DFT results

| Formula | System | Theory | Voronoi atomic spin population ρ [electrons] | d-orbital spin population in the atom's PAW sphere [electrons] | f-projected spin magnetization within the atom's PAW sphere [electrons] |
|---|---|---|---|---|---|
| m-HfO2 | Lu–C complex (Lu_Hf–C_O), charge +2, spin 1/2, on the O site with 3 Hf at a mean 2.08 Å, about C1 symmetry, nucleus: Lu with 6 O at 2.13 to 2.28 Å and 1 C at 2.65 Å, part of the defect, 2.65 Å from the atom with the most spin | HSE | 0.000 | -0.001 | 0.001 |